Calculated properties

ωB97M-V//PBE0-D3(BJ) gives the gas-phase reaction AlBr2Cl → AlBrCl + Br (remark: not checked against measurements) a reaction enthalpy at 298 K of 406.6 kJ/mol. PBE0-D3(BJ) gives the gas-phase reaction Sc(acac)3 → Sc(CH3C(O)CHC(CH2)O)(acac) + Hacac (Hacac: acetylacetone (enol), acac: acetylacetonate) (remark: not checked against measurements) a reaction enthalpy at 298 K of 275.0 kJ/mol and a reaction entropy at 298 K and 1 bar of 186 J/(mol K). ωB97M-V//ωB97X-D3(BJ) gives the gas-phase abstraction Ru(EtCp)2 + CH3 → Ru(cyclo[C(CHCH3)CHCHCHCH])(EtCp) + CH4 (remark: this method missed its lab check on transition metals' reaction enthalpies) a reaction enthalpy at 298 K of -59.9 kJ/mol, a Gibbs energy of reaction at 100 °C and 1 bar of -63.3 kJ/mol, a Gibbs energy of reaction at 200 °C and 1 bar of -63.9 kJ/mol, a Gibbs energy of reaction at 300 °C and 1 bar of -64.5 kJ/mol and a Gibbs energy of reaction at 400 °C and 1 bar of -65.0 kJ/mol. ωB97M-V//PBE0-D3(BJ) predicts that the gas-phase reaction Al(C2H5)3 → Al(C2H5)2(CH2) + CH3 (remark: not checked against measurements) has a reaction enthalpy at 298 K of 343.2 kJ/mol. PW6B95-D3(BJ)//ωB97X-D3(BJ) predicts that the gas-phase reaction WF6 + HOSiH2OSiH2OH → W(OSiH2OSiH2OH)F5 + HF (second reactant: a molecular model of a pair of neighbouring silanols; surface modeled: silica) (remark: not checked against measurements) has a reaction enthalpy at 298 K of -26.9 kJ/mol. ωB97M(2)//PBE0-D3(BJ) predicts that the gas-phase reaction SeH(NiPr2) → Se + HNiPr2 (remark: not checked against measurements) has a reaction enthalpy at 298 K of 118.1 kJ/mol. PW6B95-D3(BJ)//ωB97X-D3(BJ) predicts that the gas-phase conversion of SiH2Cl2 to SiHCl2NHNH2 via protonolysis by N2H4 with release of H2 has a reaction enthalpy at 298 K of -63.1 kJ/mol. PBE0-D3(BJ) gives the gas-phase reaction In(NiPr2)3 → In(NHiPr)(NiPr2)2 + propene (remark: not checked against measurements) a reaction enthalpy at 298 K of 65.2 kJ/mol and a reaction entropy at 298 K and 1 bar of 199 J/(mol K). PBE0-D3(BJ)//ωB97X-D3(BJ) predicts that the gas-phase reaction Hf(CH3)2Cp2 + cyclo[OSiH2OSiH2OSiH2] → Hf(OSiH2OSiH2OSiH2CH3)(CH3)Cp2 (second reactant: a molecular model of a siloxane ring of three Si; surface modeled: silica) (remark: not checked against measurements) has a reaction enthalpy at 298 K of -112.3 kJ/mol. ωB97M-V//ωB97X-D3(BJ) gives the gas-phase protolysis MoF5 + HCl → MoClF4 + HF (remark: this method missed its lab check on transition metals' reaction enthalpies) a reaction enthalpy at 298 K of 1.5 kJ/mol, a Gibbs energy of reaction at 100 °C and 1 bar of 4.5 kJ/mol, a Gibbs energy of reaction at 200 °C and 1 bar of 4.9 kJ/mol, a Gibbs energy of reaction at 300 °C and 1 bar of 5.2 kJ/mol and a Gibbs energy of reaction at 400 °C and 1 bar of 5.5 kJ/mol. ωB97M-V//PBE0-D3(BJ) predicts that the gas-phase reaction SnH3(hmds) → SnH2 + SiMe3(NHSiMe3) (hmds: bis(trimethylsilyl)amido) (remark: not checked against measurements) has a reaction enthalpy at 298 K of 82.0 kJ/mol, a Gibbs energy of reaction at 298 K and 1 bar of 31 kJ/mol, a Gibbs energy of reaction at 500 K and 1 bar of -3 kJ/mol and a Gibbs energy of reaction at 700 K and 1 bar of -37 kJ/mol. PBE0-D3(BJ)//ωB97X-D3(BJ) predicts that the gas-phase ligand-exchange reaction MoO2I2 + AlCl3 → MoO2ClI + AlCl2I (remark: not checked against measurements) has a reaction enthalpy at 298 K of 11.7 kJ/mol.